First-principles data

According to CCSD(T)//ωB97X-D3(BJ), the gas-phase dissociative ionization e⁻ + Ga(OMe)2 → Ga(OMe)⁺ + OCH3 + 2 e⁻ (remark: not checked against measurements) has a 0 K thermochemical threshold energy of 10.69 eV. At the HSE06 level, an interstitial H2 in amorphous InGaZnO_x (In:Ga:Zn = 5:1:6) (n-type limit with EF at the CBM, vs. H2 gas) (remark: a learned potential made the glass; not checked against measurements) shows a σ(E_form) over void-adjacent sites (intact H2, q = 0) of 0.14 eV. At the RPBE on rescaled r2SCAN geometries level, a free-standing 0.71 nm thick (100) film of CoSi2 (Fm-3m) (5 atomic layers, both faces Si-terminated, with 7.1 F atoms/nm² adsorbed in an ordered layer on the top face) (remark: this method missed its lab check on elements' work functions) shows an electron work function W, mean of the top and bottom sides of 5.30 eV. According to PBEsol on r2SCAN+rVV10 geometries, the short-circuited VN(111)/Pca2_1-Hf0.5Zr0.5O2(001)/VN(111) heterostructure with each electrode terminated by its V plane (abrupt monodomain MFM stack, ordered alloy of 8 cation layers, rs-VN strained to the ferroelectric's lattice, P with respect to cubic fluorite) (remark: not checked against measurements) has an Ez in the film (+z along the out-of-plane polarization) of 1.7 MV/cm. At the r2SCAN+rVV10 on rev-vdW-DF2 geometries level, an ordered monolayer of the thiol C8H18S (R-SH → RS* + H*, R = octyl, H* on a surface anion) on clean (101) facet of anatase-phase TiO2 (surface density 2.58 molecules per nm², 1 in each cell) (remark: this kind of calculation missed its lab check; such changes were mostly too negative; protons moved, so the layer isn't quite the equation's product) shows a coating-induced vacuum level shift without band bending of -1.32 eV. According to LAK ΔSCF on r2SCAN geometries, an O atom (neighbours Ga at 1.89 Å (which has 4 O), Zn at 2.08 Å (4 O), In at 2.14 Å (6 O), In at 2.40 Å (6 O)) in a-In–Ga–Zn–O with cation ratio In:Ga:Zn = 4:1:1 (pristine, quenched model 3) (remark: not checked against measurements; a learned potential made the glass) has a XPS chemical shift ΔEb of the O 1s level relative to its mean in the defect-free film of 0.89 eV. According to r2SCAN-D4/SMD//B3LYP-D4, Ge-Si bond oxidation in an aqueous medium with Cl2 as the oxidizing agent (SiGe represented by a Ge(SiH3)(OH)2-SiH3 cluster) (3 extra explicit waters, c(etchant) = 1 mol/L, oxidation in one step) (remark: this method missed its lab check) has a free energy of the pre-reaction complex with respect to the isolated reactants at 25 °C of 14.3 kJ/mol, a G(TS) − G(separated reactants) at 25 °C for forming Ge-Cl and Si-Cl while breaking Ge-Si and Cl-Cl of 42.9 kJ/mol and a Gibbs free energy of the product complex relative to the separated reactants at 25 °C of -352.0 kJ/mol. According to r2SCAN+rVV10, H-adatom-decorated Ta_Mo in isolated 1L 2H-MoTe2 (remark: the carrier is lower when delocalised; the same atoms are lower as another defect; such values missed their lab check) has a donor level (+1/0) above Ev of -0.29 eV, a donor level (+1/0) below Ec of 1.46 eV and an absolute (+1/0) transition level (vacuum level = 0) of -5.36 eV. According to HSE06, the C–F complex (CAl–FO) in α-Al2O3 (ground-state structure at each charge state q) (remark: not checked against measurements) has a relaxation volume at charge +2, Fermi level at the top of the valence band of 3.3 Å3, a relaxation volume at charge +2, Fermi level at the bottom of the conduction band of 19.7 Å3, a gradient of formation energy against tensile biaxial strain, (001) plane, charge +2, p-type limit (EF at VBM) of 202 meV/%, a rate of change of the formation energy with uniaxial-stress tensile strain along [100], q = +2, Fermi energy at the valence band edge, lowest value over orientations of 62 meV/% and a strain coefficient of the formation energy (tension positive) for uniaxial loading along [100] with free lateral relaxation, most positive over orientations, charge +2, Fermi level at EV of 86 meV/%. According to r2SCAN, a self-supporting film (orientation (111), thickness 0.76 nm) of CoSi (P213) (12 atomic planes, asymmetric terminations, upper face ending in Co and truncated 0.71 Å above the next Si plane, 300 K, conduction in the [10-1] direction, site-projected within atomic spheres) (remark: magnetic here, unlike the bulk, perhaps spuriously; functionals differ widely on its moments) has a layer-resolved ballistic conductance fraction (layer 7 from the top, Co plane) of 12.9 %, a layer-resolved ballistic conductance fraction (layer 8 from the top, Si plane) of 0.6 %, a layer-resolved ballistic conductance fraction (layer 9 from the top, Co plane) of 4.7 %, a layer-resolved ballistic conductance fraction (layer 10 from the top, Si plane) of 2.0 %, a layer-resolved ballistic conductance fraction (layer 11 from the top, Co plane) of 15.7 % and a layer-resolved ballistic conductance fraction (layer 12 from the top, Si plane) of 1.3 %. According to ωB97M-V//ωB97X-D3(BJ), the gas-phase dissociation GaH2(SMe)⁺ → GaH(SMe) + H⁺ (remark: not checked against measurements) has a ΔE of dissociation at 0 K of 7.98 eV. According to r2SCAN with semicore states, an In atom (bonded to 6 O at 2.13 to 2.38 Å) in a-In–Ga–Zn–O with cation ratio In:Ga:Zn = 3:1:2 (pristine, quenched model 3) (remark: such values missed their lab check, which had only other elements; a learned potential made the glass) has a ¹¹⁵In NMR quadrupolar coupling parameter C_Q of -96 MHz.